Computed values

r2SCAN+rVV10 predicts that InMe2(OiPr) adsorbed on bare Cu(111) (non-dissociative adsorption, θ = 0.67 nm⁻²) (remark: at best metastable, as a reacted form is lower in r2SCAN+rVV10) has a net Bader charge on the adsorbate of -0.24 e and a work function change on adsorption of -0.49 eV. r2SCAN+rVV10 gives BF₃ adsorbed on the α-cristobalite SiO₂ (101) surface (4.9 single silanols nm⁻²) (non-dissociative adsorption, θ = 0.61 nm⁻²) a net Bader charge on the adsorbate of -0.06 e and a vacuum level shift on adsorption of 0.42 eV. rev-vdW-DF2 gives the CH₃CH adsorbate on Rh(111) (remark: some starts fell apart, so it may be short-lived) a net Bader charge on the adsorbate of -0.17 e, a work function change on adsorption (one adsorbate per 1.01 nm²) of -0.51 eV and a highest harmonic wavenumber of the adsorbate of 3006 cm-1. r2SCAN+rVV10 predicts that SiH3(NMe2) adsorbed on bare NiSi(010), in the setting Pnma, whose b is the shortest axis (non-dissociative adsorption, θ = 0.89 nm⁻²) (remark: the thin slab distorts; the surface is metastable, as it has a lower form) has a net Bader charge on the adsorbate of -0.23 e and a work function change on adsorption of -1.04 eV. r2SCAN+rVV10 predicts that Si₂Cl₆ adsorbed on a bare NiAl(110) slab (non-dissociative adsorption, θ = 1.08 nm⁻²) (remark: at best metastable, as a reacted form is lower in r2SCAN+rVV10) has a net Bader charge on the adsorbate of -0.07 e and a work function change on adsorption of -0.23 eV. r2SCAN+rVV10 gives SiHCl₃ adsorbed on the β-Si₃N₄(0001) surface bearing 6.0 F and 6.0 NH groups per nm² (non-dissociative adsorption, θ = 0.67 nm⁻²) a net Bader charge on the adsorbate of 0.02 e and a vacuum level shift on adsorption of 0.22 eV. rev-vdW-DF2 gives N₂H₄ adsorbed on (110)-oriented molybdenum after prior adsorption of 1.7 C₅H₅ groups per nm² (simulation cell of 1.75 nm² in the surface plane) a net Bader charge on the adsorbate of -0.03 e, a work function change on adsorption of -0.46 eV and a highest harmonic wavenumber of the adsorbate of 3319 cm-1. r2SCAN+rVV10 gives SiHCl3 adsorbed on amorphous Al2O3 with 7.2 OH per nm² (coverage 0.90 per nm², intact) (remark: one small patch, and a learned potential made the glass; the surface is metastable, as it has a lower form; at best metastable, as a reacted form is lower in r2SCAN+rVV10; a bond of the surface opens) a net Bader charge on the adsorbate of 0.01 e and a vacuum level shift on adsorption of 0.61 eV. rev-vdW-DF2 predicts that Sc(MeCp) adsorbed on Al/Sc-terminated Al3Sc(111) has a net Bader charge on the adsorbate of 0.78 e, a work function change on adsorption (one adsorbate per 1.16 nm²) of -0.58 eV and a highest harmonic wavenumber of the adsorbate of 3135 cm-1. r2SCAN+rVV10 predicts that AlMe2Cl adsorbed on Si(100)-(2×1), with one NH2 and one H on each dimer, and every NH2 on the same side of the row (coverage 0.85 per nm², intact) has a net Bader charge on the adsorbate of 0.00 e and a vacuum level shift on adsorption of 0.66 eV. rev-vdW-DF2 gives the CH₂CHCHC adsorbate on Pt(111) a net Bader charge on the adsorbate of -0.07 e, a work function change on adsorption (one adsorbate per 1.29 nm²) of -0.78 eV and a highest harmonic wavenumber of the adsorbate of 3059 cm-1. rev-vdW-DF2 predicts that the Ru(CH₃C(CH)CHC(CH₂)CH₃) fragment adsorbed on the (10-15) surface of ruthenium has a net Bader charge on the adsorbate of -0.52 e, a work function change on adsorption (one adsorbate per 1.35 nm²) of -0.54 eV and a highest harmonic wavenumber of the adsorbate of 3043 cm-1.